Formula	System	Theory	Remark	Transition-state energy relative to the separated reactants [eV]
a-HfO2 slab with 6.7 surface OH per nm²	reaction [C4H9S]* + InMe3 → Me* + [C4H9S]InMe2 (InMe3 = trimethylindium) at a full inhibitor layer of butanethiol (bound by BuSH + OH* → C4H9S* + H2O; 3.3 per nm²), 1.19 nm² cell	ωB97M-V//r2SCAN+rVV10	not checked against measurements; from a constrained structure, not a true saddle; one patch of a glass that a learned potential made; the products lie above the transition state	-0.21